Computed values

[r²SCAN] Rh1 S4 Ti2 (space group C2/m): bulk modulus = 109 GPa
[r²SCAN] Ge1 Pd2 (space group I4/mmm): bulk modulus = 153 GPa
[r²SCAN] Ag1 Au1 Sr2 (space group Amm2): bulk modulus = 36 GPa
[r²SCAN] Ir2 La5 O12 (space group C2/m): bulk modulus = 141 GPa
[r²SCAN+rVV10] As2 Se3 Te1 Y6 (space group C2/m): bulk modulus = 79 GPa
[r²SCAN] BaSr2TeO6 (space group P21/c): bulk modulus = 98 GPa
[r²SCAN+U] Cr1 F2 (space group P2₁/c): bulk modulus = 66 GPa
[r²SCAN+rVV10] Cs2 S2 (space group Immm): bulk modulus = 15 GPa